Simulation summary

Compound & Symmetry & System & Functional & Remark & Result \\
\hline
gaseous Ir(hfac)(CO) & - & name: carbonyl(hexafluoroacetylacetonato)iridium & ωB97M-V//ωB97X-D3(BJ) & - & Ir 5d character of the orbital vacated on vertical ionization 78 %; Ir 6s character of the orbital vacated on vertical ionization 19 %; r_rms (ionized orbital, vertical ionization) 1.2 Å \\
amorphous HfO₂ with 6.7×10¹⁴ F atoms/cm² & - & reaction Hf* + 4 F* + 4 H2(g) → Hf vacancy + HfH4(g) + 4 HF(g) at a top Hf atom (originally bonded to 5 F and 1 O), surface unit cell of 1.19 nm² & r²SCAN+rVV10 & this method missed its lab check on which materials etch; one patch of a glass that a learned potential made; the surface is metastable, as it has a lower form & net reaction energy per atom removed 13.94 eV \\
V atom in place of W in an isolated WS₂ monolayer (2H polytype) with both in-plane lattice constants expanded by 2% & - & - & HSE06 hybrid DFT & - & lowest-energy charge state for a mid-gap Fermi level -1 e; highest thermodynamically stable charge state 0.00 e; most negative stable charge state -1 e \\
bare W(110) slab & - & reaction [S]* + Ta(NMe2)5 → NMe2* + [S]Ta(NMe2)4* (Ta(NMe2)5 = pentakis(dimethylamido)tantalum) at a full inhibitor layer of butanethiol (bound by BuSH → C4H9* + S* + ½ H2; 2.7 per nm²), less one molecule per cell,, 1.48 nm² supercell, gas pressure 10 Pa & transition-state theory on rev-vdW-DF2//r²SCAN+rVV10 & not checked against measurements; from a constrained structure, not a true saddle; with estimated vibrations & log10(k/s⁻¹) from the adsorbed state at 250 °C 0.1 \\
orthorhombic molybdenum digermanide & - & r2SCAN cell and atomic positions, with c > a > b & LAK + Boltzmann transport with a constant relaxation time & the same calculation in r2SCAN missed its lab check on Hall coefficients for a constant mean free path; a component's sign depends on the scattering that is assumed & ordinary Hall effect (OHE) coefficient in a weak a-axis magnetic field at 295 K (negative for electrons) -3.83 ×10⁻¹⁰ m³/C; 295 K ordinary Hall coeff. (low field, B along b, − for electrons, + for holes) -107 ×10⁻¹⁰ m³/C; ordinary weak-field Hall coefficient at 295 K with the field along the c axis (negative for electron-like carriers) -110 ×10⁻¹⁰ m³/C; directionally averaged low-field Hall coefficient R0 at T = 295 K -73.5 ×10⁻¹⁰ m³/C \\
low-density a-InGaZnO₄ (ρ = 4.75 g/cm³) & - & O atom (bonded to 1 In, 1 Ga and 1 Zn; 3.86 Å from the defect) at interstitial H (charge -1; as a hydroxyl; nearest metals Ga at 2.3 Å, Zn at 2.4 Å, In at 2.6 Å, Zn at 2.9 Å and In at 3.0 Å) & LAK on r²SCAN geometries & such values missed their lab check; a learned potential made the glass; metals trap two of the electrons, and in HSE06 such forms are almost never as stable as charge +1 & NQCC C_Q for ¹⁷O 4.40 MHz \\
diamond cubic silicon & Fd3̄m & interstitial Ge atom, most stable configuration of each charge state & DD-r²SCAN & - & defect relaxation volume for q = 0 15.2 Å^3; (dE_f/dε_∥)_min over orientations, (001) biaxial strain, tension positive, q = 0 -151 meV/%; maximum dE_f/dε over defect orientations for biaxial tensile strain in the (001) plane, charge state 0 -103 meV/%; lowest slope of formation energy vs. tensile strain among defect orientations, uniaxial stress along [110], charge 0 -134 meV/%; highest slope of formation energy vs. tensile strain among defect orientations, uniaxial stress along [110], charge 0 -7 meV/% \\
appearance of Cl⁺ from gaseous SiCl₂BrI under electron impact (co-products: SiClBrI + 2 e⁻) & - & - & CCSD(T)//ωB97X-D3(BJ) & not checked against measurements & Eth (thermochemical, 0 K) 17.38 eV \\
oxygen vacancy in a TiN(001)/a-HfO₂/TiN(001) electrode stack & - & amorphous HfO₂ region, 4.3 Å away from the last atomic plane of the electrode at interface 2, bonded to 3×Hf, 8.6×10¹³ cm⁻² & r2SCAN meta-GGA & one site in one model; only its sign was checked against measurements & electron Schottky barrier shift (positive if the effective work function rises) -0.02 eV \\
m-ZrO₂ (1̄11) slab in vacuum (P21/c, 5 cation layers) & - & H₂O coverage of 2 per 44 Å² on each side & r²SCAN+rVV10 & not checked against measurements; sensitive to the arrangement of H; the k-mesh can miss a band edge & mean electron affinity χ of the two faces, referenced to the bulk conduction band minimum 2.47 eV \\
one Na atom on a free-standing octahedral (1T) PtSe₂ monolayer missing one Se atom from its upper face & - & - & RPBE on r²SCAN+rVV10 geometries & not checked against measurements & top-to-bottom penetration barrier (Eb) from the as-landed adsorbed state 2.76 eV; Eb(bottom→top) through the sheet, referenced to the landing site 2.40 eV \\
alpha-quartz silica & - & Sn–F defect pair (Sn_{Si}–Fᵢ), charge 0, spin 1/2, about C1 symmetry, nucleus: Sn with 4 O at 1.90 to 2.07 Å and 1 F at 2.02 Å, part of the defect, 2.07 Å from the atom with the most spin & DD-PBE0 on HSE06 geometries & HSE06, which gave the structure, may spread the hole too far; the isotropic part lacks core polarization & isotropic ¹¹⁹Sn hyperfine coupling constant A_iso 209 MHz; axial hyperfine parameter b(¹¹⁹Sn) in A∥ = a + 2b 12.2 MHz \\
surface reaction C₂H₂(ads) → CHC(ads) + H(ads) on NiAl(110) (Al/Ni termination, Al precoverage 12.8 nm⁻²) & - & 0.94 nm² surface supercell & harmonic transition-state theory on optB88-vdW//rev-vdW-DF2 & the same calculation in rev-vdW-DF2 missed its lab check on clean surfaces' barriers; an adsorbed state may be short-lived; the barrier may be too high, as the path starts above the reactants' lowest state & log10 of the reverse rate constant in s⁻¹ at 300 °C, per site at unit coverages 7.1 \\
appearance of Cl⁺ from gaseous AlCl(NH₂) under electron impact (co-products: Al(NH₂) + 2 e⁻) & - & - & B2GP-PLYP-D3(BJ)//ωB97X-D3(BJ) & not checked against measurements & Eth (thermochemical, 0 K) 16.20 eV \\
bare Ru(0001) slab & - & reaction HfCp(OMe)3 → C8H13HfO3* + H* (by C-H scission; HfCp(OMe)3 = (cyclopentadienyl)trimethoxohafnium) at a full inhibitor layer of bis(dimethylamino)dimethylsilane (bound by SiMe2(NMe2)2 → SiC6H17N2* + ½ H2; 1.9 per nm²), 1.57 nm² surface unit cell & rev-vdW-DF2//r²SCAN+rVV10 & not checked against measurements & reaction energy from the separated reactants to the adsorbed products 0.03 eV \\
reaction of OH⁻(aq) with the low-k SiOCH model cluster SiF₃-CH₃ that cleaves the Si–C bond & - & 4 additional explicit water molecules, 1 M etchant, associative mechanism & B3LYP-D4/C-PCM & this method missed its lab check & Gibbs free energy increase at 25 °C between the two points that define the ωB97M-V barrier 151.7 kJ/mol \\